First-principles data

* TaTi15N8 [Imm2]: mBEEF DOS within ~0.4 eV of EF 0.471 states/eV per atom
* Ca6Mg5Al [C2/m], Sn substituting for Mg (site 1 of 3), 1 in 10: r2SCAN DOS within ~0.4 eV of EF 0.636 states/eV per atom
* Au2In3Sb [P-4m2], copper incorporated on the gold sublattice, 1 in 8: PBEsol DOS within ~0.4 eV of EF 0.371 states/eV per atom
* La5AuSn2 [Pbam], arsenic incorporated on the tin sublattice, 1 in 8: PBEsol DOS within ~0.4 eV of EF 1.046 states/eV per atom
* Ba5Ga [P4/mmm], La substituting for Ba (site 2 of 3), 1 in 20: WC DOS within ~0.4 eV of EF 1.369 states/eV per atom
* Pd5Al6 [C2/m]: MS0 DOS within ~0.4 eV of EF 0.300 states/eV per atom
* Pt2CuAl3 [P-4m2], lead incorporated on the aluminum sublattice (next to 4 Pt), 1 in 12: r2SCAN DOS within ~0.4 eV of EF 0.377 states/eV per atom
* SrMgSi4 [P6/mmm]: MS2 DOS within ~0.4 eV of EF 0.416 states/eV per atom
* ZrNiCuAl [P-6m2]: PBEsol DOS within ~0.4 eV of EF 0.575 states/eV per atom
* Ta5Nb3C2N2 [P3m1], Hf substituting for Nb (site 1 of 3), 1 in 12: r2SCAN+rVV10 DOS within ~0.4 eV of EF 0.355 states/eV per atom
* AuNi5Se8 [I-4m2], bismuth incorporated on the selenium sublattice (next to 1 Au and 3 Ni), 1 in 16: PBEsol DOS within ~0.4 eV of EF 0.603 states/eV per atom
* HfCrP [Pnma]: PBEsol+SOC DOS within ~0.4 eV of EF 0.850 states/eV per atom, maximum atom-resolved spin moment 0.913 μ_B, magnitude of the largest atomic orbital magnetic moment 0.010 μ_B
* Zr8In2C3N3 [P-3m1], neutral vacancy on the indium sublattice, 48-atom cell: PBEsol DOS within ~0.4 eV of EF 0.348 states/eV per atom
* Ga2Al6P6BiSb [Cm]: LDA DOS within ~0.4 eV of EF 0.122 states/eV per atom
* RuRh3Al4 [Pmmm], neutral vacancy on the aluminum sublattice (next to 6 Al, 6 Rh and 2 Ru), 32-atom cell: HSE06 DOS within ~0.4 eV of EF 0.231 states/eV per atom
* MgFe2 [P6_3/mmc]: HSE12 DOS within ~0.4 eV of EF 0.438 states/eV per atom, spin polarization near the Fermi level -36.76 %, maximum atom-resolved spin moment 3.091 μ_B
* V5Ni [Cmmm]: r2SCAN+rVV10 DOS within ~0.4 eV of EF 1.157 states/eV per atom
* Sc6InAl5 [C2/m], silicon incorporated on the aluminum sublattice (site 3 of 3), 1 in 10: LDA DOS within ~0.4 eV of EF 0.668 states/eV per atom
* A15 Ta3Sn, antimony incorporated on the tin sublattice, 1 in 16: PBEsol DOS within ~0.4 eV of EF 0.952 states/eV per atom
* Yb2Ni4SnPb [P4/mmm]: AM05 (remark: doubtful) DOS within ~0.4 eV of EF 0.651 states/eV per atom
* HfZrCS [P-6m2], fluorine incorporated on the sulfur sublattice (next to 6 Hf), 1 in 8: HSE06 DOS within ~0.4 eV of EF 0.235 states/eV per atom
* Pd7Sn4Pb4 [Pm]: r2SCAN DOS within ~0.4 eV of EF 0.412 states/eV per atom, mixing energy relative to Pd7Sn8 and Pd7Pb8 in the P2/m structure 15.75 meV per atom
* ScNi4Zn [F-43m], neutral zinc antisite on the nickel site, 24-atom cell: AM05 DOS within ~0.4 eV of EF 0.709 states/eV per atom
* Ti3Pt2Zn [Pmma], vanadium incorporated on the titanium sublattice (next to 4 Pt, 4 Ti and 4 Zn), 1 in 12: r2SCAN DOS within ~0.4 eV of EF 0.617 states/eV per atom, spin polarization near the Fermi level 7.28 %, maximum atom-resolved spin moment 1.731 μ_B